At the r2SCAN level, tin on the indium site with added hydrogen near the interface of a-HfO<sub>2</sub> on a-In<sub>3</sub>GaZn<sub>2</sub>O<sub>8</sub> (depth in a-In<sub>3</sub>GaZn<sub>2</sub>O<sub>8</sub> = 6.6 Å, relative to interface 1) (remark: one site in one model; this method missed its lab check) shows an oxygen-hydrogen bond length, charge state +2 of 0.971 Å, an oxygen–hydrogen harmonic stretching wavenumber, charge state +2 of 3652 1/cm, an anharmonic O–H stretch-mode frequency at charge state +2 of 3461 1/cm, a harmonic vibrational frequency of the O-D stretch, charge +2 of 2658 1/cm and an anharmonic fundamental O–²H stretch wavenumber, charge state +2 of 2557 1/cm.
At the r2SCAN level, O-deficient site (V_O) with 2 H added, close to the a-Al<sub>2</sub>O<sub>3</sub>/a-InGaZn<sub>4</sub>O<sub>7</sub> interface (depth in a-Al<sub>2</sub>O<sub>3</sub> = 0.2 Å, relative to interface 1) (remark: one site in one model; the passivant doesn't stay bonded at the defect; this method missed its lab check) shows an oxygen-hydrogen bond length, charge state +4 of 0.987 Å, an oxygen–hydrogen harmonic stretching wavenumber, charge state +4 of 3226 1/cm, an anharmonic O–H stretch-mode frequency at charge state +4 of 2898 1/cm, a harmonic vibrational frequency of the O-D stretch, charge +4 of 2349 1/cm and an anharmonic fundamental O–²H stretch wavenumber, charge state +4 of 2176 1/cm.